Sr$_{2}$HfPbO$_{6}$ in Fm-3m, no. 225; MACE-MPA-0+D3(BJ) (machine-learned potential); average volume per atom 14.6 Å3/atom
SrHg in Pm-3m, on the lattice of CaHg; PBE+D3; bulk modulus B$_{0}$ 66 GPa
LaAuAl$_{3}$ in I4mm, no. 107, pressure: 6 GPa; PBEsol; volumetric change -5.553 %
Ga2TeSe in P3m1; PBE+D3(BJ); ΔE$_{f}$ -0.42 eV atom⁻¹